Calculated properties

According to DFT (PBEsol), CaAsP2 [P-1] has a formation energy from the elements of -0.6 eV atom⁻¹.
At the DFT (PBEsol) level, tetragonal Fe₄Ru₈MgInGa₂ [#139] shows a formation energy from the elements of 0.0 eV atom⁻¹.
At the DFT (PBEsol) level, Cu3AgCd2Sn2Se8 [C2] shows a formation energy from the elements of -0.3 eV atom⁻¹.
At the PBEsol+D3(BJ) level, hexagonal MgLa₃AlS₇ [#173] (remark: doubtful: it includes the strain energy of another functional's geometry) shows a formation energy from the elements of -2.0 eV atom⁻¹.
According to HSE06 hybrid DFT, SrRu2Ge2 [Fddd] (remark: doubtful: it includes the strain energy of another functional's geometry) has a formation energy from the elements of -0.6 eV atom⁻¹.
According to HSE06 hybrid DFT, monoclinic TiCu₃O₄ [#8] (remark: doubtful: it includes the strain energy of another functional's geometry) has a formation energy from the elements of -1.4 eV atom⁻¹.
According to optPBE-vdW, orthorhombic SnSeCNF [#62] has a formation energy from the elements of -0.6 eV atom⁻¹.
According to r2SCAN meta-GGA, BaSrAg2Sn12 [I4/mmm] has a formation energy from the elements of -0.1 eV atom⁻¹.
At the GAM level, tetragonal ordered Cd₀.₈Zn₀.₂Te [#82] (remark: doubtful: it includes the strain energy of another functional's geometry) shows a formation energy from the elements of -0.3 eV atom⁻¹.
According to DFT-LDA, SnPb2Se4 [Cm] (remark: doubtful: it includes the strain energy of another functional's geometry) has a formation energy from the elements of -0.3 eV atom⁻¹.
According to DFT (PBEsol), rhombohedral MnPt₂Sn₄ [#166] has a formation energy from the elements of -0.4 eV atom⁻¹.
At the DFT (PBEsol) level, trigonal PdPtGe [#156] shows a formation energy from the elements of -0.4 eV atom⁻¹.
At the r2SCAN meta-GGA level, orthorhombic ordered AlP₀.₅Sb₀.₅ [#31] shows a formation energy from the elements of -0.4 eV atom⁻¹.
According to HSE06 hybrid DFT, hexagonal Sc₄As₃Te [#194] has a formation energy from the elements of -1.6 eV atom⁻¹.
According to PET-MAD-S 1.6 (machine-learned potential), monoclinic SrCaMg₂Hg₄Al₄ [#12] has a formation energy from the elements of -0.3 eV atom⁻¹.
According to BEEF-vdW, TaNb5Co4Cu2 [I4/mmm] (remark: doubtful: it includes the strain energy of another functional's geometry) has a formation energy from the elements of 0.0 eV atom⁻¹.
At the rVV10 level, a two-dimensional structure of monoclinic Pd₃NiSe₈ [#12] (1L) shows a formation energy from the elements of -0.1 eV atom⁻¹.
According to DFT (PBEsol), tetragonal NbRh₅In₄ [#123] has a formation energy from the elements of -0.4 eV atom⁻¹.
According to DFT-LDA, tetragonal Sr₄BiP₂ [#122] (remark: doubtful: it includes the strain energy of another functional's geometry) has a formation energy from the elements of -1.0 eV atom⁻¹.
According to rVV10, monoclinic Sc₂Sb₂Se₃S₃ [#6] has a formation energy from the elements of -1.1 eV atom⁻¹.
At the rMS-RPBEl level, monoclinic ScBi₂Se₄Cl [#12] (remark: doubtful: it includes the strain energy of another functional's geometry) shows a formation energy from the elements of -0.8 eV atom⁻¹.
At the HSE06 hybrid DFT level, cubic Sc₂Ir₆B [#225] (remark: doubtful: it includes the strain energy of another functional's geometry) shows a formation energy from the elements of -0.9 eV atom⁻¹.
According to r²SCAN+D3(BJ), HfSn4Se10 [P-3m1] has a formation energy from the elements of -0.7 eV atom⁻¹.
According to HSE06 hybrid DFT, orthorhombic CdZn₄S₃Te₂ [#44] has a formation energy from the elements of -0.7 eV atom⁻¹.
At the r2SCAN meta-GGA level, monoclinic Ta₂CrFe₂Ru [#12] (remark: doubtful) shows a formation energy from the elements of -0.1 eV atom⁻¹.
According to r2SCAN meta-GGA, Ti5N [C2/c] has a formation energy from the elements of -0.7 eV atom⁻¹.
At the PET-OMat-S (machine-learned potential) level, Sc2Mn2CSi2 [I4/mmm] shows a formation energy from the elements of -0.6 eV atom⁻¹.
According to PET-OMAD-S+D3(BJ) (machine-learned potential), rhombohedral InAl₆Sb₇ [#160] has a formation energy from the elements of 0.0 eV atom⁻¹.
At the SOGGA level, tetragonal Ti₂Pd₂In [#127] (remark: doubtful: it includes the strain energy of another functional's geometry) shows a formation energy from the elements of -0.5 eV atom⁻¹.
At the r²SCAN+SOC level, rhombohedral Hf₂ZrTi₅N₈ [#160] (remark: doubtful: it includes the strain energy of another functional's geometry) shows a formation energy from the elements of -1.9 eV atom⁻¹.
According to MACE-MPA-0 (machine-learned potential), monoclinic La₆As₂SbBi₂P [#12] has a formation energy from the elements of -1.3 eV atom⁻¹.
At the r2SCAN meta-GGA level, monoclinic Fe₃Co₈Pd₂ [#12] (remark: doubtful: it includes the strain energy of another functional's geometry) shows a formation energy from the elements of 0.0 eV atom⁻¹.